Calculated properties

Task: estimate the r2SCAN meta-GGA result for Sr3P3N7 in P2/c.
Answer: bulk modulus 104 GPa

Q: What does r2SCAN meta-GGA give for Tl2Ba2CaCu2O8 in No. 139?
A: The bulk modulus is 94 GPa.
When Tl2Ba2CaCu2O8 (I4/mmm) is measured, the bulk modulus is 120 GPa (adiabatic).